Computed values

bare Ge(100), with buckled dimers (p(2×2)), Mo atom (in MoO2; bonded to 2 O, and to 2 Ge of the surface) of the adsorbed product of the step MoO2Cl* → MoO2* + Cl* (earlier: MoO2Cl2 dissociates at its bond to Cl), coverage 0.78 per nm² by r2SCAN+rVV10 (remark: the product may have lower forms) -> length of the shortest molybdenum–oxygen bond 1.69 Å, maximum Mo–O bond length 1.88 Å, closest Mo–Ge contact distance to the surface 2.43 Å, distance from Mo to the farthest surface Ge atom bonded to it 2.55 Å, z coordinate relative to the highest non-hydrogen atom of the slab without adsorbate 0.6 Å
the reaction Mo(CH2CHCH2)Cp(CO)2* → Mo(CH2CHCH2)(CO)2* + (Cp)* on Mo(110) precovered with 11.4 O per nm², 1.75 nm² cell by r2SCAN+rVV10//rev-vdW-DF2 (remark: the same calculation in rev-vdW-DF2 missed its lab check on clean surfaces' barriers; the layer rearranges into a higher form than its reference, and a lower one may exist; the layer has a lower arrangement that the search missed; a lower path may have been missed; only an estimate, as no saddle converged; DFT didn't follow the whole path) -> E_a from the adsorbed reactant 3.43 eV
amorphous InGaZnO_x (In/Ga/Zn molar ratio 2/3/1), Ga atom (bonded to 5 O; 2.84 Å from the defect) at interstitial H (charge -1; as H on metal; nearest metals Ga at 1.5 Å, Ga at 2.4 Å, Ga at 2.8 Å, Ga at 3.1 Å and Ga at 3.3 Å) by HSE06 on r2SCAN geometries (remark: such values missed their lab check; a learned potential made the glass; usually not the lowest form at this charge; includes a lasting rearrangement of the glass) -> gallium-71 quadrupolar coupling C_Q -23.7 MHz
Ca/1T-TiS2 monolayer with one upper-face S monovacancy (one Ca atom, no substrate) by HSE06+rVV10 on r2SCAN+rVV10 geometries (remark: the same calculation in r2SCAN+rVV10 missed its lab check) -> −ΔE_ads at the most stable site, relative to the free atom 4.36 eV, energy at the penetration transition state, referenced to the free atom -1.98 eV, energy change from an adatom on the pristine sheet to the most stable site 0.00 eV, energy at the through-sheet saddle point with respect to an adatom on the defect-free sheet 2.38 eV
β-Si3N4(0001) with Cl and NH coverages of 6.0 and 6.0 nm⁻², etch step (*N)2(*NH)SiCl + HF(g) + HF(g) → (*N)(*NH)SiClF + *NH + HF(g) (HF breaking the Si-N back bond (to *N), with a second HF as the proton's relay), 1.50 nm² cell by r2SCAN+rVV10 (remark: the saddle covers only a later part of the step) -> Si-F distance at the transition state (a bond that the reaction forms) 1.93 Å, F-H distance at the transition state (a bond that the reaction forms) 1.18 Å, N-H distance at the transition state (a bond that the reaction forms) 1.03 Å, F-H bond length at the saddle point, shorter of two broken bonds 1.14 Å, F-H distance at the TS (longer of the two bonds cleaved) 2.41 Å, scissile Si–N bond length in the transition structure 2.03 Å
gaseous SnO(OH)2, name: dihydroxooxotin by G0W0@ωB97X-D3(BJ)//ωB97X-D3(BJ) -> vertical ionization energy from occupied level 1 (counted from the HOMO, degenerate levels as one) 10.5 eV
Co interstitial in a-Al3O3N, charge +1, Fermi level at mid-gap, mean over cells' lowest sites by HSE06 on r2SCAN geometries (remark: not checked against measurements; a learned potential made the glass) -> E_sol (ref. free Co atom) -2.54 eV
CaTiO3 (perovskite, 8 f.u. cell, 1 Sr in place of Ca, 1 Zr in place of Ti), one quasi-random cell, stress-free, space group P1, pseudocubic axes a ≤ b ≤ c by PBEsol on r2SCAN+rVV10 geometries (remark: this method missed its lab check) -> aa component of the electronic dielectric tensor 5.95, electronic dielectric constant ε_∞ along b 5.90, clamped-ion dielectric constant in the c direction 5.87
theta-Al2O3, v_O defect, on the O site with 3 Al neighbours at a mean 1.83 Å, net spin 1 μB at charge +1 and 0 μB at charge 0, in a metastable form at charge 0 by HISS + one-dimensional multiphonon theory with HSE06 coupling (remark: one charge is never the lowest (negative U); other routes probably dominate; such values missed their lab check badly, and real capture can be far faster) -> electron capture cross section by direct multiphonon emission at room temperature for the defect in charge state +1 9e-19 cm²
InGaZnO4, recoiling O atom, layered, Ga/Zn-ordered structure, axes b < a < c, bonded to 2 Ga and 2 Zn, 182-atom cell at 0 K, kicked along [0.73 1 0.09], 38° from pointing at a bonded neighbour, on a line that passes 0.5 Å from the O atom 3.2 Å ahead by r2SCAN molecular dynamics (remark: may be off, as a trajectory didn't conserve energy well) -> greatest distance of the primary recoil atom from its original site for an initial kinetic energy of 15.7 eV 4.04 Å
decomposition of HCHO* into HCO* and H* over Rh(111) with MeCp preadsorbed at 1.9 × 10¹⁴ cm⁻², 1.57 nm² cell by rev-vdW-DF2 (remark: this method missed its lab check on clean surfaces' barriers; any barrier to entering the layer is left out) -> apparent activation energy relative to the gas-phase reactant -1.03 eV
amorphous In-Ga oxide (In:Ga = 1:1), In atom (bonded to 6 O; 3.65 Å from the defect) at an O vacancy with one H 2.1 Å away (charge -1; as H on metal; the missing O was bonded to 2 In and 1 Ga; the metals nearest to the vacant site are Ga at 1.6 Å, In at 2.0 Å, In at 2.2 Å, In at 3.7 Å and Ga at 3.7 Å) by HSE06 on r2SCAN geometries (remark: such values missed their lab check, which had only other elements; a learned potential made the glass; it may ionize in a larger cell; metals trap two of the electrons, and in HSE06 such forms are almost never as stable as charge +1) -> ¹¹⁵In nuclear quadrupole coupling constant (C_Q) 202 MHz
Al4Sb3As in P-43m, Ir on Al's site, an ordered alloy by DFT-HSE06 (remark: a lower state may be missing) -> highest stable defect charge state 1 e
W(CO)6 on hydroxylated β-Ga2O3(010) (5.8 terminal and 5.8 bridging OH per nm²), coverage 0.73 per nm², intact by rev-vdW-DF2//r2SCAN+rVV10 (remark: not checked against measurements) -> adsorption energy E_ads (negative = exothermic) -0.53 eV
gas-phase abstraction Rh(EtCp)(CO)2 + F → Rh(cyclo[C(CH2CH2)CHCHCHCH])(CO)2 + HF by PBE0-D3(BJ)//ωB97X-D3(BJ) (remark: the same calculation in ωB97M-V missed its lab check on transition metals' reaction enthalpies) -> H(products) − H(reactants) at 298 K -139.9 kJ/mol
H3PO4/H3O⁺ pathway for Si–N cleavage of the SiO_xN_y model cluster Si(OSiH3)(NH2)2-NHSiH3 in water, 3 further explicit waters, etchant at 1 mol/L, its parts already together, associative path by PBE0-D3(BJ)/SMD//B3LYP-D4 (remark: this method missed its lab check) -> ΔG(separated reactants → adduct IM3) at 25 °C -63.1 kJ/mol, G_rel of the 4th TS (Si–O bond-breaking step, 25 °C, separated reactants as reference) -37.9 kJ/mol, G(INT4, adduct) − G(separated reactants) at 25 °C -67.4 kJ/mol, free energy ΔG at 25 °C of transition state 5 (transfer of hydrogen) relative to the free reactants -68.4 kJ/mol, ΔG for forming the fifth intermediate, an adduct, from the separate reactants at 25 °C -67.4 kJ/mol, Gibbs energy of the sixth transition state relative to the separated reactants (Si-O forms, 25 °C) -38.4 kJ/mol
InP in F-43m, ordered alloy with C on 1 of 8 In sites, neutral In7CP8 cell of symmetry R3m, in tension along [111], other stresses relaxed by DFT-r2SCAN (remark: the cell distorts with no load, and only one orientation of that was followed) -> true stress σ at a tensile strain of 1% 0.82 GPa, true stress σ at a tensile strain of 2.5% 2.10 GPa, true stress σ at a tensile strain of 5% 4.21 GPa, true stress σ at a tensile strain of 7.5% 6.12 GPa, true stress σ at a tensile strain of 10% 7.75 GPa, true stress σ at a tensile strain of 12.5% 9.04 GPa
an O vacancy with added 2 H near the interface of HfO2 on Ge(001), 0.4 Å into the amorphous HfO2 from interface 1, the upper (001) face of Ge against HfO2 by DFT-r2SCAN (remark: one site in one model; the passivant doesn't stay bonded at the defect; not checked against measurements) -> passivation reaction energy referenced to molecular H2 (E_F at Ge mid-gap, negative = exothermic) -1.35 eV
splitting of surface-bound SiCl3N(CH3)2 into surface-bound N(CH3)2 and SiCl3 on the Si-terminated (210) face of HfSi (b shortest, a longest) by harmonic transition-state theory on r2SCAN+rVV10//rev-vdW-DF2 (remark: the same calculation in rev-vdW-DF2 missed its lab check on barriers; only an estimate, as no saddle converged; further bonds break past the saddle) -> log10 of the rate constant of the forward reaction in s⁻¹ at 200 °C 11.0, log10 of the rate constant of the forward reaction in s⁻¹ at 300 °C 11.3, log10 of the rate constant of the forward reaction in s⁻¹ at 400 °C 11.4, log10 of the reverse rate coefficient in s⁻¹ per surface site at 300 °C, for unit coverages of the reacting species -0.2, log₁₀ of the surface reaction probability per collision from the gas phase at 300 °C 0.0
hafnon (HfSiO4), F_O-N_O complex, charge -1, spin 1/2, about Cs symmetry, nucleus: Si with 1 N at 1.63 Å, 2 O at 1.65 Å and 1 Si at 2.64 Å, with the most spin by PBEsol on HSE06 geometries (remark: this charge is never the stable one; the isotropic part lacks core polarization) -> ²⁹Si a_iso -503 MHz, ²⁹Si dipolar hyperfine coupling T (A∥ = a_iso + 2T) -42.0 MHz
O vacancy near the interface of monoclinic ZrO2 with its (001) face on amorphous SiO2, 5.9 Å into the monoclinic ZrO2 from interface 2, at a site bonded to 3 Zr by DFT-HSE06 (remark: one site in one model; this method missed its lab check) -> VBM-referenced vertical level of monoclinic ZrO2, charge +2 to +1 4.91 eV, energy gained by relaxing the defect in charge state +1 from the geometry of charge state +2 1.14 eV, VBM-referenced vertical level of monoclinic ZrO2, charge +1 to +2 2.53 eV, energy gained by relaxing the defect in charge state +2 from the geometry of charge state +1 1.24 eV, configuration coordinate displacement ΔQ for the +2/+1 transition 2.9 amu^½ Å
SiF4 adsorbed on bare TiN(111), ending in Ti, coverage 1.08 per nm², intact by r2SCAN+rVV10 (remark: the slab's magnetism is unchecked; the slab's magnetism is probably much exaggerated; at best metastable, as a reacted form is lower in r2SCAN+rVV10) -> deformation energy of the substrate 0.08 eV, distortion energy of the adsorbate, E_dist,ads 3.79 eV, interaction energy of the deformed adsorbate and surface -5.36 eV, dispersion component of the adsorption energy from the nonlocal correlation functional -0.31 eV, change in zero-point energy upon adsorption -0.03 eV, highest normal-mode wavenumber of the adsorbate in the harmonic approximation 920 cm⁻¹
the reaction Al(CH3)2Cl* → Al(CH3)2* + Cl* on Al/Ni-terminated NiAl(110) precovered with 1.2 iPr-amd per nm², 1.64 nm² cell, iPr-amd: N,N'-diisopropylacetamidinate by harmonic transition-state theory on rev-vdW-DF2 (remark: this method missed its lab check on clean surfaces' barriers; may be too fast, as any rise to the separated fragments isn't counted) -> log10 of the rate constant of the forward reaction in s⁻¹ at 200 °C 8.8, log10 of the rate constant of the forward reaction in s⁻¹ at 300 °C 9.5, log10 of the rate constant of the forward reaction in s⁻¹ at 400 °C 10.0, common logarithm of the reaction probability per surface collision from the gas phase at 300 °C, layer blocking not included -1.0
α-quartz SiO2 in P3221, Al_Si-Cu_i complex, in its lowest form at each charge by DD-r2SCAN (remark: the supercell may bias an open shell's anisotropy; not checked against measurements) -> change in formation energy per unit tensile biaxial strain in the (001) plane for charge state +1 with the Fermi level at the valence band maximum -88 meV/%, minimum ∂E_form/∂ε over orientations, uniaxial tension along [100] with lateral relaxation, charge state +1, Fermi level at E_v -79 meV/%, max ∂E_form/∂ε for [100] uniaxial stress, tension positive, maximum taken over orientations, charge state q = +1, ε_F = VBM -13 meV/%
glassy SnO2, one H2O molecule by transition-state theory on r2SCAN on r2SCAN+rVV10 geometries (remark: not checked against measurements; a learned potential made the glass; for the intact gas, which may also react with the glass; may be too low, as a cell with no path isn't counted; uncertain by an order of magnitude or more; a real film may be far more permeable; in some cells the barrier is only a lower bound for its path) -> log10(P / mol m⁻¹ s⁻¹ Pa⁻¹) at 200 °C, infinite dilution, median of one cell -46.8, log10(P / mol m⁻¹ s⁻¹ Pa⁻¹) at 400 °C, infinite dilution, median of one cell -37.8
Si2N2O in Cmc21, Al_Si-F_O complex, charge -1, spin 1/2, about C1 symmetry, nucleus: F with 1 Al at 1.84 Å and 1 Si at 1.93 Å, part of the defect, 1.93 Å from the atom with the most spin by r2SCAN on HSE06 geometries (remark: this charge is never the stable one) -> ∫(ρ↑ − ρ↓) dV over the atom's Voronoi cell 0.154 electrons
4H-SiC in P63mc, Si_C-Ti_Si complex, 4H polytype, charge +3, spin 1/2, on the quasi-cubic site of C and the quasi-cubic site of Si, about Cs symmetry, nucleus: Si with 4 C at 1.81 to 1.93 Å, 1 Ti at 2.29 Å and 3 Si at 2.41 to 2.45 Å, part of the defect, 2.29 Å from the atom with the most spin by DFT-HSE06 (remark: the ground state is unsure; the isotropic part lacks core polarization) -> ²⁹Si A-tensor principal component of least magnitude 2.87 MHz, ²⁹Si A-tensor principal component of second-largest magnitude 5.17 MHz, silicon-29 hyperfine interaction along the principal axis of strongest coupling 5.30 MHz
CdSe in P63mc, wurtzite structure, in tension along [10-10], other stresses relaxed by DFT-r2SCAN -> true stress σ at a tensile strain of 22.5% 2.73 GPa
adsorbate-free Al (111) facet, Cl atom (in Cl3Si; bonded to Si; one of 3 alike) of the adsorbed product of the step SiCl4 → SiCl3* + Cl*, coverage 0.91 per nm² by r2SCAN ΔSCF on r2SCAN+rVV10 geometries (remark: its lab check passed, but had no case like this; the product may have lower forms) -> Cl 2p3/2 BE (vs. E_F, one-point calibration to experiment) 199.26 eV
Si(OH)3-OGe(OH)3 (SiGe-oxide cluster model), Si-O bond hydrolysis (aq), NH3-assisted, 3 further explicit waters, etchant at 1 mol/L, associative path by r2SCAN-D4/SMD//B3LYP-D4 (remark: this method missed its lab check) -> free energy of activation ΔG_act (25 °C, max. rise from reactants or any prior minimum) 57.7 kJ/mol, base-10 logarithm of the per-bond Eyring rate in s⁻¹ at 25 °C and an etchant concentration of 1 mol L⁻¹ 2.7
amorphous InGaZnO_x (In/Ga/Zn molar ratio 5/1/3), O atom (bonded to 3 In and 1 Zn; 3.51 Å from the defect) at interstitial H (charge -1; as a hydroxyl; nearest metals Zn at 2.3 Å, Zn at 2.4 Å, In at 2.5 Å, Zn at 2.7 Å and Ga at 2.8 Å) by HSE06 on r2SCAN geometries (remark: such values missed their lab check; a learned potential made the glass; the structure isn't a minimum in HSE06; it may ionize in a larger cell; metals trap two of the electrons, and in HSE06 such forms are almost never as stable as charge +1; includes a lasting rearrangement of the glass) -> ¹⁷O quadrupole coupling constant (C_Q) -2.55 MHz
SiH3N(CH3)2 + PH3 → CH3N(CH3)SiH2PH2 + H2 (gas-phase protonolysis) by transition-state theory with Eckart tunneling on ωB97M-V//ωB97X-D3(BJ) (remark: this method missed its lab check on rates) -> log10 of the high-pressure-limit rate constant (cm³ molecule⁻¹ s⁻¹) at 100 °C -45.0, log10 of the high-pressure-limit rate constant (cm³ molecule⁻¹ s⁻¹) at 200 °C -38.6, log10 of the high-pressure-limit rate constant (cm³ molecule⁻¹ s⁻¹) at 300 °C -34.4, log10 of the high-pressure-limit rate constant (cm³ molecule⁻¹ s⁻¹) at 400 °C -31.4